Simulation summary

With harmonic transition-state theory on optB88-vdW//rev-vdW-DF2, we obtain for the reaction Ru(dmpd)2* → Ru(dmpd)* + dmpd* on Ru(10-15) precovered with 5.9 CO per nm² (1.69 nm² cell, dmpd: 2,4-dimethylpentadienyl) (remark: the same calculation in rev-vdW-DF2 missed its lab check on clean surfaces' barriers; a lower path may have been missed; DFT didn't follow the whole path; may be too fast, as any rise to the separated fragments isn't counted) a lg(k_fwd/s⁻¹) at 200 °C of 12.6, a lg(k_fwd/s⁻¹) at 300 °C of 12.7 and a lg(k_fwd/s⁻¹) at 400 °C of 12.7.
With harmonic transition-state theory on rev-vdW-DF2, we obtain for MeCp–SiH3 bond breaking, cyclo[C(CH3)(SiH3)CHCHCHCH]* → (MeCp)* + SiH3*, on Si-terminated HfSi (210) (lattice parameters b < c < a) (remark: this method missed its lab check on barriers) a lg(k_fwd/s⁻¹) at 200 °C of 9.6, a lg(k_fwd/s⁻¹) at 300 °C of 10.2, a lg(k_fwd/s⁻¹) at 400 °C of 10.7, a log10 of the reverse rate constant in s⁻¹ at 300 °C, per site at unit coverages of 3.1 and a base-10 logarithm of the reactive sticking coefficient at 300 °C of 0.0.